wurtzite AlN(0001) thin-film capacitor with its top and bottom Al(001) electrodes shorted together, ferroelectric: 8 cation layers, single domain, electrodes: FCC Al strained to the ferroelectric, interfaces: abrupt by LDA on r²SCAN+rVV10 geometries (remark: the same calculation in r2SCAN+rVV10 missed its lab check; an electrode reconstructed; includes any change in the interface's bonding) => change in electron Schottky barrier height on polarization reversal (P away from minus toward the electrode) 0.00 eV
wurtzite-type ZnO(0001) capacitor with N-terminated TaN(111) electrodes at zero bias, 8-cation-layer monodomain film, abrupt interfaces, NaCl-type TaN strained to match by RPBE on r²SCAN+rVV10 geometries (remark: the same calculation in r2SCAN+rVV10 missed its lab check; an electrode reconstructed; sensitive to the k-mesh; carriers spilled into the film in r2SCAN+rVV10, so barriers and fields reflect a pinned band edge, not the interface; includes any change in the interface's bonding) => change in electron Schottky barrier height on polarization reversal (P away from minus toward the electrode) -0.65 eV
ferroelectric Pca2_1 HfO2(001) film sandwiched between N-terminated TaN(111) electrodes under short-circuit conditions, 8-cation-layer film, NaCl-type TaN coherently strained to it, single domain, atomically abrupt interfaces, cubic fluorite as the polarization reference by RPBE on r²SCAN+rVV10 geometries (remark: the same calculation in r2SCAN+rVV10 missed its lab check; an electrode reconstructed; includes any change in the interface's bonding) => change in electron Schottky barrier height on polarization reversal (P away from minus toward the electrode) -1.46 eV
short-circuited capacitor of tetragonal P4mm BaTiO3(001) with Ir-terminated IrAl(001) electrodes, abrupt interfaces, CsCl-type IrAl strained to match a single-domain, TiO2-terminated film of 17 cation planes by PBEsol on r²SCAN+rVV10 geometries (remark: the same calculation in r2SCAN+rVV10 missed its lab check; the electrode is strained by up to 6.2%; carriers spilled into the film in r2SCAN+rVV10, so barriers and fields reflect a pinned band edge, not the interface; includes any change in the interface's bonding) => change in electron Schottky barrier height on polarization reversal (P away from minus toward the electrode) 0.44 eV
wurtzite Al0.67Sc0.33N(0001) thin-film capacitor with its top and bottom Al(111) electrodes shorted together, 8 cation planes thick, ordered alloy with zigzag chains of the rarer cation, fcc Al strained to fit the film, abrupt single-domain model, with 1 N added for each outermost cation at its top interface, at the top electrode by LDA on r²SCAN+rVV10 geometries (remark: the same calculation in r2SCAN+rVV10 missed its lab check; an electrode reconstructed; a band edge is near the Fermi level in r2SCAN+rVV10, so carriers may spill into the film; includes any change in the interface's bonding) => change in electron Schottky barrier height on polarization reversal (P away from minus toward the electrode) 1.27 eV
a shorted capacitor of polar (Pca21) ZrO2 (001) between NiO2-ended LaNiO3(001) electrodes, 8 cation planes thick, cubic perovskite LaNiO3 strained to fit the film, abrupt single-domain model, polarization counted from cubic fluorite by spin-polarized r²SCAN+rVV10 on geometries relaxed without spin (remark: the same calculation in r2SCAN+rVV10 missed its lab check; the electrode is strained by up to 5.7%; an electrode reconstructed; carriers spilled into the film in r2SCAN+rVV10, so barriers and fields reflect a pinned band edge, not the interface; includes any change in the interface's bonding) => change in electron Schottky barrier height on polarization reversal (P away from minus toward the electrode) 0.32 eV
tetragonal BaTiO3(001) thin film (space group P4mm) with platinum (001) top and bottom electrodes shorted together, abrupt interfaces, fcc Pt metal strained to match a single-domain, TiO2-terminated film of 17 cation planes, biaxial film strain -3% by PBEsol on r²SCAN+rVV10 geometries (remark: the same calculation in r2SCAN+rVV10 missed its lab check; a band edge is near the Fermi level in r2SCAN+rVV10, so carriers may spill into the film; includes any change in the interface's bonding) => change in electron Schottky barrier height on polarization reversal (P away from minus toward the electrode) 0.61 eV
a shorted capacitor of wurtzite Al0.67Sc0.33N (0001) on Ti-ended TiN(111) and under Al(111), 8 cation planes thick, ordered alloy with zigzag chains of the rarer cation, rock-salt TiN and fcc Al strained to fit the film, abrupt single-domain model, at the bottom electrode by r²SCAN+rVV10 (remark: this method missed its lab check; the bottom electrode is strained by up to 5.6%; an electrode reconstructed; includes any change in the interface's bonding) => change in electron Schottky barrier height on polarization reversal (P away from minus toward the electrode) -1.20 eV, n-type Schottky barrier shift for P away from the electrode relative to P toward it, rescaled to a thick ferroelectric layer -1.15 eV, λ_eff -0.048 angstrom
(001)-oriented SrRuO3/P4mm-BaTiO3/SrRuO3 heterostructure with SrO-terminated electrodes under short-circuit boundary conditions, TiO2-terminated film of 13 cation planes, cubic perovskite SrRuO3 electrodes coherently strained to the film, sharp interfaces, monodomain by RPBE on r²SCAN+rVV10 geometries (remark: the same calculation in r2SCAN+rVV10 missed its lab check; includes any change in the interface's bonding) => change in electron Schottky barrier height on polarization reversal (P away from minus toward the electrode) 0.51 eV
a shorted capacitor of polar (Pca21) Hf0.5Zr0.5O2 (001) between Al(110) electrodes, 8 cation planes thick, ordered alloy, fcc Al strained to fit the film, abrupt single-domain model, polarization counted from cubic fluorite by LDA on r²SCAN+rVV10 geometries (remark: the same calculation in r2SCAN+rVV10 missed its lab check; the electrode is strained by up to 6.9%; an electrode reconstructed; includes any change in the interface's bonding) => change in electron Schottky barrier height on polarization reversal (P away from minus toward the electrode) -0.31 eV
wurtzite-type GaN(0001) capacitor with Ta-terminated TaN(111) electrodes at zero bias, t = 8 cation layers, B1 TaN strain-matched to the film, single-domain state by PBEsol with a finer k-mesh on r²SCAN+rVV10 geometries (remark: the same calculation in r2SCAN+rVV10 missed its lab check; an interface reacted; a band edge is near the Fermi level in r2SCAN+rVV10, so carriers may spill into the film; includes any change in the interface's bonding) => change in electron Schottky barrier height on polarization reversal (P away from minus toward the electrode) 0.45 eV
wurtzite-type AlN(0001) capacitor with Co-terminated CoAl(001) electrodes at zero bias, 8 cation layers thick, CsCl-type CoAl strained to match the film, abrupt interfaces, single domain by RPBE on r²SCAN+rVV10 geometries (remark: the same calculation in r2SCAN+rVV10 missed its lab check; includes any change in the interface's bonding) => change in electron Schottky barrier height on polarization reversal (P away from minus toward the electrode) 0.52 eV
ferroelectric Pca2_1 Hf0.5Zr0.5O2(111) film sandwiched between Ru(0001) electrodes under short-circuit conditions, 6 cation monolayers, chemically ordered, hcp Ru epitaxially strained to the ferroelectric, atomically sharp interfaces, monodomain, P referenced to the Fm-3m fluorite phase by r²SCAN+rVV10 (remark: this method missed its lab check; includes any change in the interface's bonding) => change in electron Schottky barrier height on polarization reversal (P away from minus toward the electrode) -0.21 eV, n-type Schottky barrier shift for P away from the electrode relative to P toward it, rescaled to a thick ferroelectric layer -0.19 eV, λ_eff -0.026 angstrom
(001)-oriented SrRuO3/P4mm-PbZr0.5Ti0.5O3/SrRuO3 heterostructure with RuO2-terminated electrodes under short-circuit boundary conditions, 17 cation planes thick, ending in PbO, ordered alloy, cubic perovskite SrRuO3 strained to fit the film, abrupt single-domain model by r²SCAN+rVV10 (remark: this method missed its lab check; sensitive to spin; includes any change in the interface's bonding) => change in electron Schottky barrier height on polarization reversal (P away from minus toward the electrode) 1.17 eV, n-type Schottky barrier shift for P away from the electrode relative to P toward it, rescaled to a thick ferroelectric layer 1.32 eV, λ_eff 0.069 angstrom
a shorted capacitor of polar (Pca21) Hf0.5Zr0.5O2 (001) between Mo(110) electrodes, 8 cation planes thick, ordered alloy, bcc Mo strained to fit the film, abrupt single-domain model, polarization counted from cubic fluorite, with Ti in place of all the outermost cations at its top interface, at the top electrode by TASK on r²SCAN+rVV10 geometries (remark: the same calculation in r2SCAN+rVV10 missed its lab check; includes any change in the interface's bonding) => change in electron Schottky barrier height on polarization reversal (P away from minus toward the electrode) -0.82 eV
wurtzite Al0.86Sc0.14N(0001) thin-film capacitor with its top and bottom Pt(111) electrodes shorted together, thickness 8 cation planes, cation-ordered alloy (zigzag chains of the less abundant cation), fcc-Pt strained in plane to the ferroelectric, atomically sharp interfaces, monodomain by RPBE on r²SCAN+rVV10 geometries (remark: the same calculation in r2SCAN+rVV10 missed its lab check; includes any change in the interface's bonding) => change in electron Schottky barrier height on polarization reversal (P away from minus toward the electrode) -0.21 eV
tetragonal PbTiO3(001) thin film (space group P4mm) with platinum (001) top and bottom electrodes shorted together, 17 cation planes thick, ending in TiO2, fcc Pt strained to fit the film, abrupt single-domain model, with Nb in place of all the outermost cations at its top interface, at the top electrode by PBEsol with a finer k-mesh on r²SCAN+rVV10 geometries (remark: the same calculation in r2SCAN+rVV10 missed its lab check; a band edge may be pinned at the Fermi level; includes any change in the interface's bonding) => change in electron Schottky barrier height on polarization reversal (P away from minus toward the electrode) -0.25 eV
slab of hexagonal wurtzite Al0.67Sc0.33N(0001) in contact on both sides with the Ti-terminated surface of short-circuited TiB2(0001) electrodes, thickness 8 cation layers, zigzag-chain ordering of the minority cation, TiB2 in the AlB2 structure strained to the film's in-plane lattice, single domain, abrupt interfaces by RPBE on r²SCAN+rVV10 geometries (remark: the same calculation in r2SCAN+rVV10 missed its lab check; the electrode is strained by up to 6.8%; sensitive to spin; includes any change in the interface's bonding) => change in electron Schottky barrier height on polarization reversal (P away from minus toward the electrode) -1.07 eV
CoSi2(001)/Pca2_1-ZrO2(001)/CoSi2(001) junction in short circuit with Co termination of both electrodes, 8 cation layers thick, fluorite-type CoSi2 strained to match the film, abrupt interfaces, single domain, polarization relative to cubic fluorite by r²SCAN+rVV10 (remark: this method missed its lab check; includes any change in the interface's bonding) => change in electron Schottky barrier height on polarization reversal (P away from minus toward the electrode) -1.12 eV, n-type Schottky barrier shift for P away from the electrode relative to P toward it, rescaled to a thick ferroelectric layer -0.83 eV, λ_eff -0.068 angstrom
ferroelectric orthorhombic (Pca2_1) ZrO2(111) sandwiched between short-circuited W(111) electrodes, 6 cation layers thick, bcc W strained to match the film, single domain with abrupt interfaces, polarization relative to cubic fluorite by r²SCAN+rVV10 (remark: this method missed its lab check; the electrode is strained by up to 7.2%; includes any change in the interface's bonding) => change in electron Schottky barrier height on polarization reversal (P away from minus toward the electrode) -0.17 eV, n-type Schottky barrier shift for P away from the electrode relative to P toward it, rescaled to a thick ferroelectric layer -0.15 eV, λ_eff -0.021 angstrom
ferroelectric Pca2_1 Hf0.5Zr0.5O2(001) film sandwiched between Ta-terminated TaN(111) electrodes under short-circuit conditions, 6-cation-layer ordered-alloy film, NaCl-type TaN coherently strained to it, single domain, atomically abrupt interfaces, cubic fluorite as the polarization reference by LDA on r²SCAN+rVV10 geometries (remark: the same calculation in r2SCAN+rVV10 missed its lab check; the film is so thin that its interfaces distort its middle; an electrode reconstructed; includes any change in the interface's bonding) => change in electron Schottky barrier height on polarization reversal (P away from minus toward the electrode) -0.53 eV
ferroelectric orthorhombic (Pca2_1) Hf0.5Zr0.5O2(001) sandwiched between NbN(110) electrodes under short-circuit conditions, 8-cation-layer ordered-alloy film, NaCl-type NbN coherently strained to it, single domain, atomically abrupt interfaces, cubic fluorite as the polarization reference by LDA on r²SCAN+rVV10 geometries (remark: the same calculation in r2SCAN+rVV10 missed its lab check; includes any change in the interface's bonding) => change in electron Schottky barrier height on polarization reversal (P away from minus toward the electrode) 1.24 eV
short-circuited capacitor of tetragonal P4mm KNbO3(001) with Co-terminated CoAl(001) electrodes, abrupt interfaces, CsCl-type CoAl strained to match a single-domain, KO-terminated film of 17 cation planes by spin-polarized r²SCAN+rVV10 on geometries relaxed without spin (remark: the same calculation in r2SCAN+rVV10 missed its lab check; sensitive to spin; carriers spilled into the film in r2SCAN+rVV10, so barriers and fields reflect a pinned band edge, not the interface; includes any change in the interface's bonding) => change in electron Schottky barrier height on polarization reversal (P away from minus toward the electrode) 0.17 eV
short-circuited capacitor of tetragonal P4mm PbTiO3(001) with Ir-terminated IrAl(001) electrodes, 16 cation planes thick, ending in TiO2 below and PbO above, CsCl-type IrAl strained to fit the film, abrupt single-domain model, at the top electrode by PBEsol on r²SCAN+rVV10 geometries (remark: the same calculation in r2SCAN+rVV10 missed its lab check; the electrode is strained by up to 8.3%; carriers spilled into the film in r2SCAN+rVV10, so barriers and fields reflect a pinned band edge, not the interface; includes any change in the interface's bonding) => change in electron Schottky barrier height on polarization reversal (P away from minus toward the electrode) -0.05 eV